[PBEsol] tetragonal (P42/nmc) ZrO2 with Mg on 3.12% of the cation sites and Mo on 3.12% of the cation sites, stress-free, one quasi-random Zr30MgMoO64 cell (remark: not checked against measurements): ε_∞ (mean) = 5.59
[LDA] HfO2:Al (Pca2₁, 12.5% cation-site substitution, 3.12% of O sites vacant for charge balance), zero stress, one Hf28Al4O62 special quasirandom structure (SQS) (remark: not checked against measurements; a more distorted form of the stress-free polar phase is lower): ε_∞ (mean) = 4.91
[HSE06] 6.25 cat.% Y + 6.25 cat.% Ga co-doped tetragonal ZrO2 (P42/nmc) with compensating O vacancies on 3.12% of O sites, zero stress, one Zr28Y2Ga2O62 special quasirandom structure (SQS) (remark: not checked against measurements): ε_∞ (mean) = 4.60
[LDA] polar orthorhombic (Pca21) HfO2 with N on 6.25% of the anion sites and compensating vacancies on 3.12% of the O sites, stress-free, Hf32O58N4 cell (remark: not checked against measurements): ε_∞ (mean) = 5.36